Calculated properties

Crystal & Symmetry & System & Functional & Remark & Result \\
\hline
amorphous InGaZnO$_4$ & - & O atom (bonded to 1 In and 2 Ga; to 1 In, 2 Ga and 1 Zn without the defect; 2.75 Å from the defect) at an O vacancy holding two H (charge 0; as two H on metals; the missing O was bonded to 1 In, 1 Ga and 1 Zn; nearest metals Ga at 1.9 Å, Zn at 2.3 Å, In at 2.5 Å, Ga at 2.8 Å and Ga at 3.1 Å) & r²SCAN & such values missed their lab check; a learned potential made the glass; includes a lasting rearrangement of the glass & ¹⁷O QCC (C_Q) 3.40 MHz; η$_Q$ 0.69 \\
fivefold-coordinated site on the α-AlF$_3$ (01$\bar{1}$2) surface & - & reaction Al(C2H5)2* + F* + C2H6(g) → Al(C2H5)3* + HF(g) at a top Al atom (originally bonded to 5 F), 1.92 nm² cell & HSE06-D3(BJ)//r²SCAN+rVV10 & not checked against measurements; a state may be metastable & ΔE$_{rxn}$ for the ligand-uptake step 2.31 eV \\
amorphous oxide with a metal composition of In:Ga:Zn = 3:1:1 & - & O atom (bonded to 1 In, 1 Ga and 1 Zn; 3.25 Å from the defect) at interstitial H (charge +1; as a hydroxyl; nearest metals Zn at 2.4 Å, Zn at 2.4 Å, In at 2.6 Å, Zn at 2.8 Å and Zn at 2.9 Å) & HSE06 on r²SCAN geometries & such values missed their lab check; a learned potential made the glass & ¹⁷O QCC (C_Q) 4.47 MHz \\
amorphous In-Ga-Zn oxide (In:Ga:Zn = 1:1:2) & - & O atom (bonded to 1 In, 1 Ga and 1 Zn; 3.39 Å from the defect) at interstitial H (charge +1; as a hydroxyl; nearest metals In at 2.5 Å, In at 2.6 Å, Zn at 2.7 Å, In at 2.8 Å and Zn at 2.8 Å) & LAK on r²SCAN geometries & such values missed their lab check; a learned potential made the glass & ¹⁷O QCC (C_Q) 3.80 MHz \\
cubic BN & - & Co$_{\mathrm{B}}$, charge -1, 3 unpaired electrons, no free-carrier scattering, 1e20 defects/cm³ & HSE06 (partly with r²SCAN force constants) + T-matrix and Boltzmann transport & the same calculation in r2SCAN missed its lab check on dopants that give free carriers; the defect's scattering is probably a little low; leaves out scattering by the defect's spin or reorientation & lattice thermal conductivity at 300 K with defect scattering from force-constant changes only 518 W m-1 K-1 \\
protolytic ligand substitution of TaF5(g) with (CH3)2NNH2(g) that produces Ta(CH3N(CH3)NH)F4(g) and releases HF(g) & - & - & transition-state theory with Eckart tunneling on CCSD(T)//ωB97X-D3(BJ) & the same calculation in ωB97M-V missed its lab check on rates; the pair may be trapped as a complex; its basis overbinds saddles with such heavy atoms, so the barrier is probably too low & log₁₀ of the second-order rate constant (cm³ molecule⁻¹ s⁻¹) in the infinite-pressure limit at 100 °C -14.9; log₁₀ of the second-order rate constant (cm³ molecule⁻¹ s⁻¹) in the infinite-pressure limit at 200 °C -15.0; log₁₀ of the second-order rate constant (cm³ molecule⁻¹ s⁻¹) in the infinite-pressure limit at 300 °C -15.0; log₁₀ of the second-order rate constant (cm³ molecule⁻¹ s⁻¹) in the infinite-pressure limit at 400 °C -15.0 \\
the reaction cyclo[C(CCH2)CHCHCHCH]* → cyclo[C(C)CHCHCHCH]* + CH2* on Ni-terminated δ-Ni2Si(100) (axes b < a < c) & - & - & r²SCAN+rVV10//rev-vdW-DF2 & the same calculation in rev-vdW-DF2 missed its lab check & barrier height from the adsorbed reactant to the transition state 1.24 eV; transition-state energy referenced to the vapour-phase reactant -2.10 eV \\
HfO$_2$ & Pca2$_1$, #29 & Ti$_{\mathrm{Hf}}$, net spin 0 μB at charge 0 and 1 μB at charge -1 & r²SCAN & such energies were too low in their lab check & E$_{em}$ for electron capture at q = 0 (vertical, if radiative) 0.70 eV; vertical optical ionization energy, electron to the conduction band, initial charge state -1 2.59 eV; vertical photoluminescence energy for hole capture at charge -1 2.35 eV; vertical absorption energy for exciting a valence band electron to the defect at charge 0 4.23 eV \\
gaseous HI & - & name: hydrogen iodide & PBE0-D3(BJ)//ωB97X-D3(BJ) & not checked against measurements & adiabatic IE 10.24 eV; adiabatic electron affinity for forming the anion as weakly bound fragments 0.26 eV; anion VDE (anion is a weakly bound complex of fragments) 2.24 eV \\
gaseous AlH2(NHtBu) & - & name: (tert-butylamido)dihydridoaluminium & ωB97M-V//ωB97X-D3(BJ) & not checked against measurements & adiabatic IE 8.33 eV \\
0.5 ML O(3-fold hollow)/Mo(110)-(2×1) & - & S atom (bonded to 2 C, and to Mo of the surface) of intact adsorbed thiophene, coverage 0.89 per nm² & r²SCAN+rVV10 & - & smallest bonded S–C distance 1.72 angstrom; length of the longest sulfur–carbon bond 1.73 angstrom; sulfur–molybdenum bond distance to the surface 2.74 angstrom; perpendicular height above the outermost heavy atom of the adsorbate-free substrate 1.6 angstrom \\
surface step WF$_6$* + Si* → WF$_5$* + SiF* on the (110) face of tungsten & - & - & r²SCAN+rVV10//rev-vdW-DF2 & this method puts whole depositions too far uphill; an adsorbed state has a lower form, perhaps behind a barrier & Δ$_r$E for separately adsorbed species -2.44 eV \\
clean Si(001)-(2×1) capped with a single atomic layer of Ge & - & reaction As (adatom) + Ge (top layer) → As (top layer) + Ge (adatom) (an adatom's exchange into the top layer), 2.36 nm² cell & r²SCAN+rVV10 & - & E$_{ZPE}$(TS) − E$_{ZPE}$(initial state) -0.02 eV; ZPE(final state) − ZPE(initial state) 0.00 eV \\
elementary step AlH(CH$_3$)$_2$Br* + TiBr$_3$* → Al(CH$_3$)$_2$Br* + TiHBr$_3$* on the Al-terminated (110) surface of γ-TiAl & - & - & harmonic transition-state theory on r²SCAN+rVV10//rev-vdW-DF2 & the same calculation in rev-vdW-DF2 missed its lab check on barriers; close to its periodic image, so may depend on the cell's size; the barrier may be far too high, as the path may not begin at the reactant's lowest pose; only an estimate, as no saddle converged; the slab's lower magnetic state isn't used & common logarithm of the rate constant of the back reaction in s⁻¹ per site, at 300 °C and unit coverages 4.7 \\
gaseous HfI2 & - & name: hafnium diiodide & ωB97M-V//ωB97X-D3(BJ) & not checked against measurements; spin-contaminated; probably a little low, as the bonds to iodine come out too short & EA (vertical) 1.34 eV; VDE (anion) 1.49 eV \\
gaseous S2F10 & - & name: disulfur decafluoride & r²SCAN-D4//ωB97X-D3(BJ) & this method's mean absolute error is over its lab check's limit & vertical IE 12.71 eV; adiabatic electron affinity (AEA) 3.46 eV \\
reaction cyclo[CH2CH2CHCHCH]* → CpH* + H* on Al-terminated θ-CuAl2(001) & - & - & r²SCAN+rVV10//rev-vdW-DF2 & not checked against measurements & Δ$_r$E for separately adsorbed species 0.40 eV \\
aqueous conversion of [Pb(NH3)3(H2O)2]²⁺ (roughly square pyramidal, singlet) to [Pb(NH3)3(H2O)]²⁺ (seesaw, singlet) & - & balanced by liquid water & PBE0-D3(BJ)/SMD//B3LYP-D4 with no outer waters & not checked against measurements & standard ΔG at 25 °C -5.9 kJ mol⁻¹ \\
Ta(110) with 4.9 Cl per nm² on its terrace & - & etch step *TaCl3 + *Cl → TaCl4(g) (the Ta is an adatom, and takes Cl from the terrace), 1.23 nm² cell & RPBE//r²SCAN+rVV10 & not checked against measurements; a higher saddle may lie on the way & activation energy barrier 0.47 eV \\
hydroxylated monoclinic ZrO2(-111), with 4.5 bridging OH per nm² & - & reaction [C2H3O2]* + MoO2Cl2 → Cl* + [C2H3O2]MoO2Cl* at a full inhibitor layer of acetic acid (bound by AcOH + OH* → C2H3O2* + H2O; 4.5 per nm²), less one molecule per cell,, 1.33 nm² cell & optB88-vdW//r²SCAN+rVV10 & not checked against measurements; from a constrained structure, not a true saddle; the constraint may raise the top & transition-state energy referenced to the reactants at infinite separation -0.25 eV; activation energy E$_a$ referenced to the adsorbed state 1.66 eV \\
B (interstitial) at the C54-TiSi$_2$ (101) twin GB & - & 1.24 solute atoms per nm², with a the shortest axis and c the longest & r²SCAN & not checked against measurements; the solute's site lies off the boundary plane & segregation energy at the most favourable site relative to the corresponding bulk TiSi$_2$ site, negative if bound 0.22 eV \\
ferroelectric o-phase (Pca21) Hf$_{0.5}$Zr$_{0.5}$O$_2$ (001) layer between two grounded Ti-terminated TiN (111) contacts & - & 8 cation planes thick, ordered alloy, rock-salt TiN strained to fit the film, abrupt single-domain model, polarization counted from cubic fluorite, polarized from bottom to top, with one O vacancy between cation planes 7 and 8 from the bottom, on a site that is threefold in the bulk, one per 79 Å², neutral cell & PBEsol with a finer k-mesh on r²SCAN+rVV10 geometries & not checked against measurements; the film became distorted at an interface & uncorrected E$_{vac}$ relative to O$_2$ at 0 K 5.54 eV \\
the gas-phase protolysis Rh(cod)Cp + HCOOH → Rh(HCOO)(cod) + CpH & - & cod: 1,5-cyclooctadiene & ωB97M-V//ωB97X-D3(BJ) & this method missed its lab check on activation energies; part of the path wasn't followed, so the barrier may be higher & enthalpy of activation at 298 K (singlet pathway, from separated reactants) 102.7 kJ mol⁻¹ \\
(0001)-oriented α-Al$_2$O$_3$ with a hydroxylated surface, 15.3 bridge-bonded OH per nm² & - & reaction O-H* + SiH2(NEt2)2 → O-SiH2(NEt2)* + HNEt2 (first ligand exchange), 1.37 nm² cell & rev-vdW-DF2//r²SCAN+rVV10 & r2SCAN+rVV10 missed its lab check on barriers & E$_a$ (relative to the adsorbed state) 0.55 eV; apparent barrier referenced to separated reactants -0.13 eV; ΔE‡_rev (adsorbed products) 1.05 eV; E$_a$,overall incl. desorption (largest energy increase from any state to a later one) 0.55 eV \\